Calculated properties

[HSE06 on r²SCAN geometries] amorphous indium gallium zinc oxide with an atomic ratio of In:Ga:Zn = 10:1:1, O atom (bonded to 3 In; 3.54 Å from the defect) at interstitial H (charge -1; as a hydroxyl; nearest metals In at 2.6 Å, In at 2.6 Å, In at 2.8 Å, In at 2.9 Å and In at 3.0 Å) (remark: such values missed their lab check; a learned potential made the glass; it may ionize in a larger cell; metals trap two of the electrons, and in HSE06 such forms are almost never as stable as charge +1; includes a lasting rearrangement of the glass): oxygen-17 quadrupolar coupling C_Q = 1.72 MHz
[LAK on r²SCAN geometries] amorphous indium gallium zinc oxide with an atomic ratio of In:Ga:Zn = 2:1:3, O atom (bonded to 1 In and 3 Zn; 2.61 Å from the defect) at an O vacancy holding two H (charge 0; as two H on metals; the missing O was bonded to 1 In, 1 Ga and 2 Zn; nearest metals Ga at 1.9 Å, Zn at 2.1 Å, Zn at 2.1 Å, In at 2.4 Å and Zn at 3.3 Å) (remark: such values missed their lab check; a learned potential made the glass): oxygen-17 quadrupolar coupling C_Q = 1.50 MHz
[r²SCAN with semicore states] amorphous oxide of In and Ga in the atomic ratio 1:2, O atom (bonded to 2 In and 1 Ga at 1.89 to 2.20 Å), melt-quench model no. 1, without defects (remark: such values missed their lab check; a learned potential made the glass): oxygen-17 quadrupolar coupling C_Q = 5.39 MHz
[HSE06 on r²SCAN geometries] a-InGaZnO4 cooled at a rate of 3 × 10¹² K/s, O atom (bonded to 2 In and 2 Zn; 3.80 Å from the defect) at interstitial H (charge -1; as a hydroxyl; nearest metals Ga at 2.4 Å, Ga at 2.5 Å, Zn at 2.5 Å, Ga at 2.8 Å and In at 2.8 Å) (remark: such values missed their lab check; a learned potential made the glass; the structure isn't a minimum in HSE06; metals trap two of the electrons, and in HSE06 such forms are almost never as stable as charge +1; includes a lasting rearrangement of the glass): oxygen-17 quadrupolar coupling C_Q = 2.63 MHz
[HSE06 on r²SCAN geometries] glassy Ga2O3, O atom (bonded to 3 Ga; 3.96 Å from the defect) at interstitial H (charge +1; as a hydroxyl; nearest metals Ga at 2.4 Å, Ga at 2.5 Å, Ga at 2.6 Å, Ga at 2.6 Å and Ga at 2.7 Å) (remark: such values missed their lab check; a learned potential made the glass): oxygen-17 quadrupolar coupling C_Q = 5.33 MHz
[r²SCAN] amorphous In-Ga-Zn oxide (In:Ga:Zn = 4:2:3), O atom (bonded to 2 In, 1 Ga and 1 Zn; 3.20 Å from the defect) at an O vacancy holding one H (charge +1; as H on metal; the missing O was bonded to 1 In, 1 Ga and 1 Zn; nearest metals Ga at 1.9 Å, Zn at 2.3 Å, In at 2.6 Å, Zn at 3.0 Å and In at 3.5 Å) (remark: such values missed their lab check; a learned potential made the glass; the sign means little, as η is near 1): oxygen-17 quadrupolar coupling C_Q = 2.96 MHz, EFG tensor asymmetry = 0.91
[HSE06 on r²SCAN geometries] amorphous indium gallium zinc oxide with an atomic ratio of In:Ga:Zn = 3:2:1, O atom (bonded to 3 Ga; 2.93 Å from the defect) at an O vacancy (charge 0; the missing O was bonded to 2 In and 1 Ga; nearest metals In at 1.8 Å, In at 2.3 Å, Ga at 2.6 Å, Ga at 3.0 Å and Ga at 3.3 Å) (remark: such values missed their lab check; a learned potential made the glass; it may ionize in a larger cell): oxygen-17 quadrupolar coupling C_Q = 4.42 MHz
[LAK on r²SCAN geometries] amorphous In-Ga-Zn oxide (In:Ga:Zn = 1:3:2), O atom (bonded to 1 In, 1 Ga and 1 Zn; 2.96 Å from the defect) at an O vacancy (charge 0; the missing O was bonded to 3 Ga; nearest metals Ga at 1.4 Å, Ga at 1.7 Å, Ga at 1.9 Å, Zn at 3.5 Å and Zn at 3.5 Å) (remark: such values missed their lab check; a learned potential made the glass): oxygen-17 quadrupolar coupling C_Q = 4.25 MHz